Compound	System	Method	Remark	Enthalpy of mixing from the two-dimensional end members CrCl3 and CrI3 of the same structure type [meV/atom]
Cr2I5Cl	sheet	WC	doubtful: it includes the strain energy of another functional's geometry	9.732